Crystal & Space group & System & Method & Result \\
\hline
BaO₃Ti & C222₁ & ε_[001] = +0.5%, uniaxial & PBE & first-shell O bond distance (max.) 2.006 Å; average strain perpendicular to the loading direction -0.081 % \\
Hf₂O₈TiV & C2/m & biaxial ε_∥ = -2.4%, (001) plane & PBEsol & first-shell O bond distance (max.) 2.077 Å; ε_zz (z normal to the (001) plane) 3.058 % \\
Ta2O5 & Cmmm & -1.6% biaxial strain in the (001) plane & LDA & first-shell O bond distance (max.) 2.145 Å; ε_zz (z normal to the (001) plane) 0.183 % \\
karrooite (MgTi2O5) & Cmcm & - & PBEsol & first-shell O bond distance (max.) 2.193 Å \\